ordered TaSe0.75S1.25 (R3m, #160) by PET-MAD-S 1.6 (machine-learned potential) (remark: doubtful: it includes the strain energy of another functional's geometry) -> energy relative to the Cm order with 58% unlike pairs 2.158 meV/atom